Calculated properties

reaction Ti(N(CH3)2)4(g) + Si2H6(g) → TiSi2(s) + 2 HN(CH3)2(g) + 2 CH3NCH2(g) + 3 H2(g)
functional: rev-vdW-DF2
remark: this method missed its lab check, putting depositions too far uphill
electronic reaction energy: 2.00 eV
reaction free energy with each gas at 1 bar (200 °C): -1.26 eV
reaction free energy with each gas at 1 bar (300 °C): -1.88 eV
reaction free energy with each gas at 1 bar (400 °C): -2.51 eV

gaseous ZnCl(NSi2H6), name: chloro(disilylamido)zinc
functional: binary-encounter-Bethe (BEB) theory on G0W0 levels//ωB97X-D3(BJ)
remark: not checked against measurements
total electron-impact ionization cross section at 100 eV: 15.5 Å²
total electron-impact ionization cross section at 200 eV: 12.5 Å²
total electron-impact ionization cross section at 500 eV: 7.58 Å²
total electron-impact ionization cross section at 1000 eV: 4.70 Å²

fluorinated β-Ga2O3(010) after reconstruction, featuring terminal and bridging F, where each of 0.7 O per nm² is replaced by 2 F, 1.37 nm² surface cell
functional: rev-vdW-DF2//r2SCAN+rVV10
remark: a rebuilt layer, which a real surface needn't reach
shift of the vacuum level from the unmodified surface (against the potential deep in the slab): 0.09 eV

bare tetragonal SrTiO3(001), SrO-ended, ordered monolayer of the amine C18H39N (R-NH2 → RNH2*, R = octadecyl), 4.95 molecules per nm², 3 per cell
functional: rev-vdW-DF2
remark: not checked against measurements
reaction energy per molecule (from the uncoated surface and the gas, negative if favourable): -2.20 eV
reaction energy per area (from the uncoated surface and the gas, negative if favourable): -10.9 eV/nm²